[r2SCAN with spin–orbit coupling] BaYSe₂F (P4/mmm), free holes: thermoelectric power at 600 K and a carrier density of 1e+18 cm⁻³ = 548 μV/K, thermoelectric power at 600 K and a carrier density of 1e+19 cm⁻³ = 353 μV/K, thermoelectric power at 600 K and a carrier density of 1e+20 cm⁻³ = 183 μV/K, thermoelectric power at 600 K and a carrier density of 1e+21 cm⁻³ = 101 μV/K
[DFT (r2SCAN)] Nb2BN (Cmcm): mean force-constant self-term for Nb = 297 N/m, mean force-constant self-term for B = 225 N/m, mean force-constant self-term for N = 209 N/m
[DFT (r2SCAN)] SrPuO₄ (C2/m): √⟨u_a²⟩ of Sr at 298 K = 0.075 Å, Sr rms displacement from equilibrium along b, ⟨u_b²⟩^(1/2), at 298 K = 0.077 Å, r.m.s. amplitude of thermal vibration of Sr along the c-axis at T = 298 K = 0.071 Å, √⟨u_a²⟩ of Pu at 298 K = 0.060 Å, Pu rms displacement from equilibrium along b, ⟨u_b²⟩^(1/2), at 298 K = 0.061 Å, r.m.s. amplitude of thermal vibration of Pu along the c-axis at T = 298 K = 0.054 Å
[r2SCAN+rVV10] BiSbTe₂S (R3m), at a temperature of 300 K: lattice thermal conductivity along the a axis within a single 100 nm grain = 1.5 W/m·K, lattice contribution to the thermal conductivity along b within one grain of size 100 nm = 1.5 W/m·K, phonon thermal conductivity in the c direction inside one 100 nm grain = 0.29 W/m·K
[HSE06 with spin–orbit coupling] tetragonal silicon disulfide (I4̄2d), CB electrons: thermoelectric power at 300 K and a carrier density of 1e+18 cm⁻³ = -413 μV/K, thermoelectric power at 300 K and a carrier density of 1e+19 cm⁻³ = -223 μV/K, thermoelectric power at 300 K and a carrier density of 1e+20 cm⁻³ = -104 μV/K, thermoelectric power at 300 K and a carrier density of 1e+21 cm⁻³ = -48 μV/K
[r2SCAN with spin–orbit coupling] cubic perovskite cesium magnesium fluoride, CB electrons: thermoelectric power at 900 K and a carrier density of 1e+18 cm⁻³ = -533 μV/K, thermoelectric power at 900 K and a carrier density of 1e+19 cm⁻³ = -337 μV/K, thermoelectric power at 900 K and a carrier density of 1e+20 cm⁻³ = -155 μV/K
[HSE06 with spin–orbit coupling] Ge₇Si₉ (Pm), CB electrons: thermoelectric power at 600 K and a carrier density of 1e+18 cm⁻³ = -572 μV/K, thermoelectric power at 600 K and a carrier density of 1e+19 cm⁻³ = -375 μV/K, thermoelectric power at 600 K and a carrier density of 1e+20 cm⁻³ = -194 μV/K, thermoelectric power at 600 K and a carrier density of 1e+21 cm⁻³ = -73 μV/K
[r2SCAN+rVV10] BaYAgSe₂S (Cmcm): computed lowest direct bandgap = 2.06 eV
[DFT (r2SCAN)] VBO4 (I-4): main Raman peak position = 1068 cm⁻¹, area fraction of the most intense Raman line in per cent = 51, Raman scattering efficiency S of the strongest mode = 590 ×10⁻⁹ per cm per sr, total Raman scattering efficiency S = 1200 ×10⁻⁹ per cm per sr, isotropic average of the electronic dielectric tensor = 3.43
[DFT (r2SCAN)] Li₂B₃O₄F₃ (P2₁2₁2₁) (remark: signs depend on the cell's orientation): r52^ion = -0.24 pm/V, r63^ion = -0.21 pm/V, r41^ion = -0.06 pm/V
[DFT (r2SCAN)] Sc11Ge10 (I4/mmm) (remark: without LO-TO splitting): ω_max(Γ) = 329 cm⁻¹
[DFT (r2SCAN)] RbCuO₂ (Cmcm), at a temperature of 600 K: frequency below which phonons contribute 50% of κ_L = 160 cm⁻¹, frequency below which phonons contribute 90% of κ_L = 338 cm⁻¹